Calculated properties

At the DFT (PBEsol) level, hexagonal NbB2 (+3.6% biaxial strain in the (10-10) plane) shows a mean atomic volume of 10 Å^3/atom.

According to r2SCAN meta-GGA, NbW2Mo3Co7 [R3m] (-1.2% biaxial strain in the (0001) plane) has an ε⊥ (normal to the (0001) plane) of 0.887 %.

According to PET-MAD-S 1.6 (machine-learned potential), V3Mo13 [Amm2] (remark: without LO-TO splitting) has a highest-frequency Γ mode without LO–TO splitting of 249 cm⁻¹.

According to r2SCAN+D3(BJ), YFeI [P-3m1] has a mean atomic volume of 26 Å^3/atom.

According to HSE12, W5Se2 [I4/mmm] has a calculated band gap of 0.0 eV.

At the rigid-ion Morse (force field) level, TiSn3O8 [Immm] (+2% biaxial strain in the (001) plane, other dimensions held) shows a strain-induced change in total energy of 15.61 meV per atom and an average in-plane stress (tensile positive) of 10.22 GPa.

According to r2SCAN meta-GGA, MgTa4InC2 [P-6m2] (on the lattice of MgZr4InC2) has a calculated band gap of 0.0 eV.

According to rVV10, fcc Ar [Fm-3m] has a mean atomic volume of 34 Å^3/atom.